Calculated properties

* monoclinic HfO2 [P21/c], Si_Hf-V_O associate, on the O site with 3 Hf neighbours at a mean 2.08 Å, net spin 0 μB at charge 0 and 1 μB at charge -1: HSE06 + one-dimensional multiphonon theory (remark: one vibration describes it poorly; from an extrapolated curve; near or past the s-wave limit, so it only shows fast capture; such values missed their lab check badly, and real capture can be far faster) direct multiphonon capture cross-section at 300 K (electron capture at charge 0) 1.1e-14 cm², direct multiphonon capture cross-section at 150 K (electron capture at charge 0) 1.1e-14 cm², direct multiphonon capture cross-section at 450 K (electron capture at charge 0) 1.2e-14 cm², direct multiphonon capture coefficient at 300 K (electron capture at charge 0) 1.1e-07 cm³/s, activation energy of the capture cross-section near 300 K (electron capture at charge 0) 0.00 eV
* HfSiO4 [I41/amd], Mn on Hf's site, net spin 4 μB at charge +1 and 3 μB at charge 0: HSE06 + one-dimensional multiphonon theory (remark: the spin is unsure; other routes probably dominate; such values missed their lab check badly, and real capture can be far faster) direct multiphonon capture cross-section at 300 K (hole capture at charge 0) 3.1e-17 cm², direct multiphonon capture cross-section at 150 K (hole capture at charge 0) 4.6e-17 cm², direct multiphonon capture cross-section at 450 K (hole capture at charge 0) 2.4e-17 cm², direct multiphonon capture coefficient at 300 K (hole capture at charge 0) 1.9e-10 cm³/s, activation energy of the capture cross-section near 300 K (hole capture at charge 0) -0.02 eV
* Si, C_i-F_i associate, net spin 1 μB at charge 0 and 0 μB at charge -1: DD-r2SCAN + one-dimensional multiphonon theory with HSE06 coupling (remark: from an extrapolated curve; other routes probably dominate; such values missed their lab check badly, and real capture can be far faster) direct multiphonon capture cross-section at 300 K (hole capture at charge -1) 3.8e-22 cm²
* 4H-SiC [P63mc], Mg_Si-Si_C associate, on the hexagonal site of Si and the quasi-cubic site of C, net spin 1 μB at charge +1 and 0 μB at charge 0, in a metastable form at charge 0: HSE06 + one-dimensional multiphonon theory (remark: it has rearranged away from the named sites; one charge is never the lowest (negative U); near or past the s-wave limit, so it only shows fast capture; depends on where the coupling is taken; such values missed their lab check badly, and real capture can be far faster) direct multiphonon capture cross-section at 300 K (hole capture at charge 0) 1.3e-14 cm², direct multiphonon capture cross-section at 150 K (hole capture at charge 0) 1.4e-14 cm², direct multiphonon capture cross-section at 450 K (hole capture at charge 0) 1.4e-14 cm², direct multiphonon capture coefficient at 300 K (hole capture at charge 0) 1.2e-07 cm³/s, activation energy of the capture cross-section near 300 K (hole capture at charge 0) 0.00 eV
* ZrSiO4 [I41/amd], F_O center, net spin 1 μB at charge 0 and 0 μB at charge -1, in a metastable form at charge 0: HSE06 + one-dimensional multiphonon theory (remark: one charge is never the lowest (negative U); near or past the s-wave limit, so it only shows fast capture; such values missed their lab check badly, and real capture can be far faster) direct multiphonon capture cross-section at 300 K (electron capture at charge 0) 2.1e-14 cm², direct multiphonon capture cross-section at 150 K (electron capture at charge 0) 3.1e-14 cm², direct multiphonon capture cross-section at 450 K (electron capture at charge 0) 1.6e-14 cm², direct multiphonon capture coefficient at 300 K (electron capture at charge 0) 1.2e-07 cm³/s, activation energy of the capture cross-section near 300 K (electron capture at charge 0) -0.02 eV
* anatase (TiO2), Mg_Ti center, net spin 1 μB at charge -1 and 0 μB at charge -2: HSE06 + one-dimensional multiphonon theory (remark: one charge is never the lowest (negative U); other routes probably dominate; such values missed their lab check badly, and real capture can be far faster) direct multiphonon capture cross-section at 300 K (electron capture at charge -1) 1.8e-21 cm², direct multiphonon capture cross-section at 150 K (electron capture at charge -1) 4.1e-22 cm², direct multiphonon capture cross-section at 450 K (electron capture at charge -1) 5.7e-21 cm², direct multiphonon capture coefficient at 300 K (electron capture at charge -1) 2.2e-14 cm³/s, activation energy of the capture cross-section near 300 K (electron capture at charge -1) 0.07 eV
* alpha-Al2O3, Ag_Al center, net spin 1 μB at charge +1 and 2 μB at charge 0: HISS + one-dimensional multiphonon theory with HSE06 coupling (remark: from an extrapolated curve; other routes probably dominate; depends on where the coupling is taken; such values missed their lab check badly, and real capture can be far faster) direct multiphonon capture cross-section at 300 K (hole capture at charge 0) 4.9e-21 cm²
* bixbyite In2O3 [Ia-3], Sn on In's site next to a vacancy of In, on the In site with 6 O neighbours at a mean 2.18 Å and the In site with 6 O neighbours at a mean 2.19 Å, net spin 1 μB at charge +1 and 0 μB at charge 0: HSE06 + one-dimensional multiphonon theory (remark: one charge is never the lowest (negative U); a lower electronic state was found; other routes probably dominate; such values missed their lab check badly, and real capture can be far faster) direct multiphonon capture cross-section at 300 K (electron capture at charge +1) 1.6e-18 cm², direct multiphonon capture cross-section at 150 K (electron capture at charge +1) 5.2e-19 cm², direct multiphonon capture cross-section at 450 K (electron capture at charge +1) 2.6e-18 cm², direct multiphonon capture coefficient at 300 K (electron capture at charge +1) 4e-11 cm³/s, activation energy of the capture cross-section near 300 K (electron capture at charge +1) 0.04 eV
* GaAs, F_As center, net spin 0 μB at charge +2 and 1 μB at charge +1: HSE06 + one-dimensional multiphonon theory (remark: one charge is never the lowest (negative U); from an extrapolated curve; such values missed their lab check badly, and real capture can be far faster) direct multiphonon capture cross-section at 300 K (hole capture at charge +1) 3.5e-16 cm², direct multiphonon capture cross-section at 150 K (hole capture at charge +1) 1.3e-16 cm², direct multiphonon capture cross-section at 450 K (hole capture at charge +1) 4.6e-16 cm², direct multiphonon capture coefficient at 300 K (hole capture at charge +1) 5.3e-09 cm³/s, activation energy of the capture cross-section near 300 K (hole capture at charge +1) 0.02 eV
* AlN, Ti_Al-H_i associate, net spin 0 μB at charge +2 and 1 μB at charge +1, in a metastable form at charge +1: HISS + one-dimensional multiphonon theory with HSE06 coupling (remark: one charge is never the lowest (negative U); the pair isn't bound at some charges; other routes probably dominate; depends on where the coupling is taken; such values missed their lab check badly, and real capture can be far faster) direct multiphonon capture cross-section at 300 K (electron capture at charge +2) 7.2e-23 cm²
* C-type Y2O3, vanadium on the Y site, on the Y site with 6 O neighbours at a mean 2.28 Å, net spin 1 μB at charge +3 and 0 μB at charge +2: HISS + one-dimensional multiphonon theory with HSE06 coupling (remark: the host also self-traps holes; the repulsion is overstated; such values missed their lab check badly, and real capture can be far faster) direct multiphonon capture cross-section at 300 K (hole capture at charge +2) 7.6e-23 cm²
* β-Si3N4, O_N-H_i associate, on the N site with 3 Si neighbours at a mean 1.74 Å, net spin 0 μB at charge -2 and 1 μB at charge -3, in a metastable form at charge -2: HSE06 + one-dimensional multiphonon theory (remark: it has rearranged away from the named sites; one charge is never the lowest (negative U); the pair isn't bound at some charges; the repulsion is overstated; such values missed their lab check badly, and real capture can be far faster) direct multiphonon capture cross-section at 300 K (electron capture at charge -2) 4.3e-24 cm², direct multiphonon capture cross-section at 450 K (electron capture at charge -2) 1.7e-22 cm², direct multiphonon capture coefficient at 300 K (electron capture at charge -2) 5.9e-17 cm³/s, activation energy of the capture cross-section near 300 K (electron capture at charge -2) 0.26 eV